Computed values

BaIn2O4 (Fd-3m) by r2SCAN meta-GGA => electron band mass 0.31 mₑ
monoclinic NaAlS₂ (C2/c, no. 15) by r2SCAN meta-GGA => electron band mass 0.30 mₑ
rhombohedral potassium nitrate (R3m, no. 160), +0.5% (10-10) biaxial strain by r²SCAN+D3(BJ) => electron band mass 2.89 mₑ
triclinic BaK₂HfSe₃S (P1, no. 1) by r2SCAN meta-GGA (remark: doubtful) => electron band mass 1.03 mₑ
tetragonal SrSiAs₂ (I-42d, no. 122) by GLLB-SC => electron band mass 0.41 mₑ
monoclinic ScGe₂SbSeS₄ (Cm, no. 8) by GGA-PBEsol (remark: doubtful) => electron band mass 0.24 mₑ
Al6NP4As (P3m1) by r2SCAN meta-GGA => electron band mass 0.28 mₑ
monoclinic ordered RhAsSe₀.₅S₀.₅ (P2₁, no. 4) by GGA-PBEsol => electron band mass 0.46 mₑ
orthorhombic ordered Mg₀.₅Zn₁.₅OS (Pmm2, no. 25) by HISS => electron band mass 0.36 mₑ
CaBiSbTiO6 (R3) by MS1 => electron band mass 1.62 mₑ
monoclinic Pb₄CdTe₂Se₃ (Cm, no. 8) by HSE06 hybrid DFT => electron band mass 0.23 mₑ
tetragonal SrTiN₂ (I-42d, no. 122) by r2SCAN meta-GGA (remark: doubtful) => electron band mass 1.68 mₑ
orthorhombic sodium thioarsenate (Pmn2₁, no. 31) by GGA-PBEsol => electron band mass 0.59 mₑ
tetragonal CuAuZnGeS₄ (I-4, no. 82) by HSE06 hybrid DFT => electron band mass 0.17 mₑ
rhombohedral NaBiSe₂ (R3m, no. 160) by rSCAN => electron band mass 0.19 mₑ
Ca3Sn2PbTe6 (C2/m) by r2SCAN meta-GGA => electron band mass 0.13 mₑ
monoclinic C₂MgN₂S₂ (P2₁/c, no. 14) by DFT-LDA => electron band mass 1.06 mₑ
rhombohedral ordered In₀.₂Al₀.₈Sb (R3m, no. 160) by MS0 => electron band mass 0.26 mₑ
MgZn4S5 (I-4m2) by DFT-LDA => electron band mass 0.18 mₑ
K2PbSnAs2 (P3m1) by DFT-LDA => electron band mass 0.15 mₑ
trigonal AgLiZnTe₂ (P3m1, no. 156) by MVS => electron band mass 0.16 mₑ
TiIrZnAl (F-43m) by r2SCAN meta-GGA => electron band mass 1.28 mₑ
tetragonal ordered CdSe₀.₁₂₅Te₀.₈₇₅ (P-4m2, no. 115) by r2SCAN meta-GGA => electron band mass 0.09 mₑ
monoclinic Mg₆Te₅S (Pm, no. 6) by EV93 => electron band mass 0.28 mₑ